Crystal  Symmetry  Case  Theory  Calculated band gap Eg [eV]  measured
tetragonal Ta5Mo4Pt(101)  #123  9.5 Å film  HSE06 hybrid DFT  0.00  -
spinel ZnAl2Se4  -  -  evGW0@PBEsol  2.51  ZnAl2Se4 (phase not stated): band gap 3.68 eV (single crystal, 10 K, direct, A exciton series limit, E||c, excitonic reflection spectra)
Ir8Rh  -  (100)-oriented slab, about 8 Å thick ({110} on the underlying cubic axes), with Ni for the outermost Ir  HSE06 hybrid DFT  0.00  -
monoclinic Li2MnTeO6(100)  #5  7.1 Å film  HSE06 hybrid DFT  2.79  -